First-principles data

1. hexagonal IrCu (P-6m2): DFT-PBEsol ΔHf 0.15 eV atom⁻¹
2. Cs2Pt3S4 (Fmmm): optB88-vdW ΔHf -0.87 eV atom⁻¹
3. monoclinic HfZrSe6 (Pm): PBE+D3(BJ) ΔHf -1.06 eV atom⁻¹
4. rhombohedral BaHgO2 (R-3m): SevenNet-l3i5 (machine-learned potential) ΔHf -1.63 eV atom⁻¹
5. trigonal CdHgZn2S4 (P3m1): PET-OMat-S (machine-learned potential) ΔHf -0.57 eV atom⁻¹
6. tetragonal ZnCdCu2F8 (I422): DFT-PBE ΔHf -1.82 eV atom⁻¹
7. orthorhombic K2SnO3 (Pnma): DFT-PBEsol ΔHf -1.69 eV atom⁻¹
8. orthorhombic Zr2NbCN2 (Imm2): r²SCAN+rVV10 (remark: doubtful: it includes the strain energy of another functional's geometry) ΔHf -1.52 eV atom⁻¹
9. monoclinic ScAlN2 (C2/m): vdW-DF-cx (remark: doubtful: it includes the strain energy of another functional's geometry) ΔHf -1.67 eV atom⁻¹
10. orthorhombic Hf2NbN3 (Immm): revPBE (remark: doubtful: it includes the strain energy of another functional's geometry) ΔHf -1.50 eV atom⁻¹
11. TiBr3 (R-3), sheet, 1 layer: PBE+D3(BJ) ΔHf -1.37 eV atom⁻¹
12. orthorhombic CsRbSnBrCl5 (Imm2): DFT-PBE ΔHf -1.52 eV atom⁻¹
13. monoclinic W2MoC3 (Cm): SevenNet-l3i5 (machine-learned potential) ΔHf -0.21 eV atom⁻¹
14. ferroelectric orthorhombic HfO2: DFT-PBEsol ΔHf -3.67 eV atom⁻¹ [experiment: HfO2 (monoclinic, P21/c): formation enthalpy -1144.7 kJ/mol, or -3.9547 eV/atom (298 K)]
15. monoclinic W2MoS3Se3 (Cm): MACE-MPA-0+D3(BJ) (machine-learned potential) ΔHf -0.78 eV atom⁻¹
16. Pd2Pt2Al3Ge (P1): MACE-MPA-0 (machine-learned potential) ΔHf -0.84 eV atom⁻¹